Computed values

crystal  symmetry  theory  remark  alloy formation enthalpy from the Pmm2 parent compounds In$_5$P$_3$S$_3$ and Tl$_5$P$_3$S$_3$ [meV/atom]
In1 P3 S3 Tl4  Pmm2  rSCAN  doubtful: it includes the strain energy of another functional's geometry  11.98